Simulation summary

crystal	theory	singlet–triplet gap (E_S − E_T) [eV]
NV⁻ center in diamond with Ge at the cap site under (−1.75, +0.35, 0)% strain	r2SCAN energies of spin-polarised determinants	0.18
3C-SiC:NV⁻ (side Sn, back Sn, strain ε = (+1.2%, +0.6%, 0%), ¹³C = 4.9%, ²⁹Si = 2.5%)	r2SCAN with broken-symmetry determinants	0.11
NV⁻ center in 3C-SiC with 2.7% ¹³C and 2% ²⁹Si under (+2, +2, +2)% strain	r2SCAN broken-symmetry total energies	0.19